r²SCAN+rVV10 gives In(101) on RhSi(110) (FeSi structure) an interface separation energy of 1.72 J/m^2, an interfacial work of adhesion (bounded above by 2γ of the metal) of 1.03 J/m^2, a contact angle (CA) of 0 deg and an interlayer distance at the interface of 1.81 angstrom.
r²SCAN+rVV10 gives Fm-3m HfN(100) on P6/mmm TaB2(10-12) a work of separation per unit area of 4.18 J/m^2, a minimum interfacial distance of 2.23 angstrom and a ΔΦ (HfN relative to TaB₂) of -1.89 eV.
r²SCAN+rVV10 gives Bi (0001) on a LaB₆ (111) substrate an interface separation energy of 0.51 J/m^2, an interfacial work of adhesion (bounded above by 2γ of the metal) of 0.51 J/m^2, a contact angle (CA) of 51 deg and an interlayer distance at the interface of 2.66 angstrom.
r²SCAN+rVV10 gives Sn(100) on TaB(111) (CrB structure) an interface separation energy of 2.23 J/m^2, an interfacial work of adhesion (bounded above by 2γ of the metal) of 1.19 J/m^2, a contact angle (CA) of 0 deg and an interlayer distance at the interface of 2.07 angstrom.
r²SCAN+rVV10 gives Fm-3m ScAs(100) on Fm-3m Ni(100) a work of separation per unit area of 2.79 J/m^2, a minimum interfacial distance of 2.37 angstrom and a ΔΦ (ScAs relative to Ni) of -0.71 eV.
r²SCAN+rVV10 gives cubic MgSe (100) with a tetragonal Mn₃Ga (001) overlayer (remark: this method failed a lab check: work of separation) a work of separation per unit area of 1.18 J/m^2.
r²SCAN+rVV10 gives 1T-PdTe₂ (0001) with a L21 Co₂MnAl (111) overlayer a work of separation per unit area of 3.53 J/m^2, a minimum interfacial distance of 2.53 angstrom and a ΔΦ (Co₂MnAl relative to PdTe₂) of -0.60 eV.
r²SCAN+rVV10 gives cubic HfPdSn (100) with a cubic TaN (100) overlayer (remark: this method failed a lab check: work of separation) a work of separation per unit area of 2.03 J/m^2.